Task: estimate the r2SCAN result for tetragonal Cs2TiBr4Cl2 [I4/mmm].
Answer: atomic volume 34 A^3/atom

Task: estimate the r2SCAN result for rhombohedral AlBN2 [R3m] (uniaxially strained by -0.75% along [0001]).
Answer: atomic volume 8 A^3/atom

Q: What does PET-MAD-S 1.6 (machine-learned potential) give for LiVN2 [I-42d]?
A: The atomic volume is 11 A^3/atom.

Q: What does rev-vdW-DF2 give for hexagonal HfTe [P-6m2] (8 GPa)?
A: The atomic volume is 22 A^3/atom.